First-principles data

scission of CH₃CHCH* into CH₃CCH* and H* on the (011) face of IrSi terminated by Si (axes b < a < c); r2SCAN+rVV10//rev-vdW-DF2 (remark: not checked against measurements); ΔE_rxn (species adsorbed separately) -0.07 eV
the reaction CH2CH2CH2C* → CHCH2CH2C* + H* on Ru(0001); rev-vdW-DF2 (remark: not checked against measurements); ΔE_rxn (species adsorbed separately) -0.23 eV
amorphous HfO₂ with 6.7 OH per 100 Å² of surface, reaction O-H* + HfCp(NMe2)3 → O-Hf(C5H5)(NMe2)2* + HNMe2 (HfCp(NMe2)3 = (cyclopentadienyl)tris(dimethylamido)hafnium) at a full inhibitor layer of ethanethiol (bound by EtSH + OH* → C2H5S* + H2O; 3.3 per nm²), less one molecule per cell,, lateral cell area: 1.19 nm²; optB88-vdW//r2SCAN+rVV10 (remark: not checked against measurements; a spectator ligand has slipped on or left its metal; one patch of a glass that a learned potential made); energy of the adsorbed products relative to the separated reactants -1.17 eV
bare Mo(110) surface, reaction MoO2Cl2 → MoO2Cl* + Cl* at a full inhibitor layer of trimethoxy(propyl)silane (bound by Si(nPr)(OMe)3 → SiC5H13O2* + CH2O* + ½ H2; 2.0 per nm²), less one molecule per cell,, lateral cell area: 1.54 nm²; optB88-vdW//r2SCAN+rVV10 (remark: not checked against measurements); energy of the adsorbed products relative to the separated reactants -5.12 eV
formation of cyclo[C(CH₂CH₃)CH₂CH₂CHCH]* and H* from cyclo[C(CH₂CH₃)CH₂CH₂CH₂CH]* on the Rh(211) facet; r2SCAN+rVV10//rev-vdW-DF2 (remark: not checked against measurements; the slab's lower magnetic state isn't used); ΔE_rxn (species adsorbed separately) -0.42 eV
the reaction Al(CH3CH(CH2)CH3)Cl* → AlCl* + CH3CH(CH2)CH3* on Al/Ni-terminated NiAl(110); RPBE//rev-vdW-DF2 (remark: this method puts whole depositions too far uphill); ΔE_rxn (species adsorbed separately) 0.66 eV
amorphous SiO₂ with 4.1 OH per 100 Å² of surface, reaction O-H* + SiCl4 → O-SiCl3* + HCl, lateral cell area: 1.45 nm²; r2SCAN+rVV10 (remark: not checked against measurements; one patch of a glass that a learned potential made; the slab has a lower form); energy of the adsorbed products relative to the separated reactants -0.69 eV; reaction energy including product desorption, relative to the separated reactants -0.32 eV; desorption energy of the gaseous by-product 0.37 eV
otherwise Cl-saturated Si(001)(2×1), reaction H* + H* → H2(g) (recombinative desorption) at the two atoms of one dimer (Si-H and Si-H), 2.36 nm² slab cell; rev-vdW-DF2//r2SCAN+rVV10 (remark: not checked against measurements); reaction energy to the separated products 2.02 eV; energy change of reaction up to the adsorbed products 1.92 eV; desorption energy of the gaseous product 0.09 eV